formula & symmetry & system & functional & remark & maximum site-projected spin moment [Bohr magnetons] \\
\hline
Ba2CaRuO6 & Fm-3m, #225 & (110) face, 8.8-Å-thick slab & HISS & not the ground state & 1.961 \\